Simulation summary

hcp lanthanum (P6₃/mmc, no. 194) ((0001) biaxial strain, ε∥ = +1.6%, ε⊥ = 0) was studied in DFT (r2SCAN), where its density of states N(E) averaged over approximately EF ± 0.2 eV equals 1.977 states/eV per atom, its E_strained − E_unstrained equals 3.635 meV/atom and its ⟨σ∥⟩ (tension positive) equals 0.909 GPa.

Within MS2, the tin molybdenum selenide SnMoSe₄ (P3m1, no. 156) (remark: doubtful) is found to have a density of states N(E) averaged over approximately EF ± 0.2 eV of 0.257 states/eV per atom.

the iron nickel nitride FeNiN (P4/mmm, no. 123) ((001) in-plane biaxial strain of +1%) was studied in DFT (PBE), where its density of states N(E) averaged over approximately EF ± 0.2 eV equals 0.760 states/eV per atom, its average vF equals 2.604 10⁵ m/s, its degree of spin polarisation around EF equals -10.99 %, its highest spin magnetic moment among all atomic sites equals 2.309 μ_B, its E_strained − E_unstrained equals 2.079 meV/atom and its ⟨σ∥⟩ (tension positive) equals 4.083 GPa.

the strontium ruthenium niobium oxide Sr₂RuNbO₆ (P4/mmm, no. 123) (-1% [110] uniaxial strain) was studied in PW91, where its density of states N(E) averaged over approximately EF ± 0.2 eV equals 0.235 states/eV per atom and its highest spin magnetic moment among all atomic sites equals 0.863 μ_B.

the tantalum hafnium selenide TaHfSe₄ (P6̄m2, no. 187) (same cell size and shape as TaMoSe₄) was studied in PBE+D3(BJ), where its density of states N(E) averaged over approximately EF ± 0.2 eV equals 0.580 states/eV per atom.

Within DFT (PBE), the titanium hafnium silicide TiHfSi₄ (F222, no. 22) is found to have a density of states N(E) averaged over approximately EF ± 0.2 eV of 0.346 states/eV per atom.

CoPtPdNi intermetallic (Pmmm, no. 47) was studied in DFT (r2SCAN), where its density of states N(E) averaged over approximately EF ± 0.2 eV equals 0.952 states/eV per atom, its average vF equals 3.377 10⁵ m/s, its degree of spin polarisation around EF equals -72.08 % and its highest spin magnetic moment among all atomic sites equals 2.291 μ_B.

Within DFT (LDA), Re₄Ag intermetallic (I4/mmm, no. 139) is found to have a density of states N(E) averaged over approximately EF ± 0.2 eV of 1.006 states/eV per atom.

Li₄AgInSn₂ intermetallic (R3̄m, no. 166) (-1.5% [112̄0] uniaxial strain) was studied in DFT (LDA), where its density of states N(E) averaged over approximately EF ± 0.2 eV equals 0.327 states/eV per atom.

BaSrCuO3 (Imm2) (-2.25% biaxial strain in the (001) plane) was studied in r²SCAN+D4, where its density of states N(E) averaged over approximately EF ± 0.2 eV equals 0.117 states/eV per atom.

Hf2AlTiC4 (Pmmm) (+1% uniaxial strain along [100]) was studied in WC, where its density of states N(E) averaged over approximately EF ± 0.2 eV equals 0.325 states/eV per atom.

Within DFT (PBE), the titanium platinum palladium silicide Ti₂PtPdSi₄ (Pm, no. 6) ((100) in-plane biaxial strain of -3.6%) is found to have a density of states N(E) averaged over approximately EF ± 0.2 eV of 0.496 states/eV per atom, an E_strained − E_unstrained of 17.74 meV/atom and a ⟨σ∥⟩ (tension positive) of -4.383 GPa.

Within DFT (LDA), an ultrathin sheet of tantalum palladium sulfide Ta₂PdS₆ (biaxial strain ε∥ = +0.8%) is found to have a density of states N(E) averaged over approximately EF ± 0.2 eV of 0.159 states/eV per atom, an E_strained − E_unstrained of 1.490 meV/atom and an avg. in-plane σ2D (tension > 0) of 0.947 N/m.

NbWS4 (P-6m2) was studied in PBE+D3(BJ), where its density of states N(E) averaged over approximately EF ± 0.2 eV equals 0.423 states/eV per atom.

Ti5Al2C3 (R-3m) (+2% uniaxial strain along [1-100]) was studied in DFT (PBEsol), where its density of states N(E) averaged over approximately EF ± 0.2 eV equals 0.311 states/eV per atom, its E_strained − E_unstrained equals 4.948 meV/atom and its tension-positive uniaxial stress equals 6.194 GPa.

Within LAK, PbSiCSn (P3m1, no. 156) is found to have a density of states N(E) averaged over approximately EF ± 0.2 eV of 0.310 states/eV per atom.